Q: What does r²SCAN+rVV10 give for CdClF (space group P4/nmm)?
A: The V/N is 16.4 Å3/atom.

Q: What does Meep, on r²SCAN+rVV10 give for CaNi2Ge2 (space group I4/mmm)?
A: The extinction ratio of the wire-grid polariser at a wavelength of 193 nm is 22.1 dB and the transmission of the wire grid at 193 nm is 28 %.

Q: What does r²SCAN give for the (001) facet of Fe3Pd8 (space group I4/mmm, no. 139)?
A: The WF is 4.63 eV.

Task: estimate the r²SCAN+U result for Ac3Fe2O9 (space group P-3m1, no. 164).
Answer: site magnetic moment (max.) 3.09 μ_B, magnetic polarization J 0.45 T, Fermi-level spin polarization magnitude 100 % and energy gain of the FM state over the most stable alternative spin configuration 10 meV per magnetic atom

Task: estimate the r²SCAN result for the (01-15) facet of Sc4ZrO (space group R-3m, no. 166).
Answer: specific surface energy 1.32 J/m^2

Q: What does HSE give for CuAl3Sb2Te2 (space group P-4m2)?
A: The net spin moment is 0.00 Bohr magnetons per atom.

Q: What does r²SCAN give for the (010) facet of SrSn4 (space group Cmcm, no. 63)?
A: The WF is 4.14 eV.

Q: What does r²SCAN with independent particles and HSE06's gap, where absorption reaches 1 per μm give for Tl2SeBr4 (space group I4/mmm, no. 139) (gap: HSE06, wavelength: 589, thickness: 500) (remark: by direct transitions alone, 0.99 eV above the indirect gap)?
A: The threshold energy hν for an absorption coefficient of 1 per micron is 3.26 eV.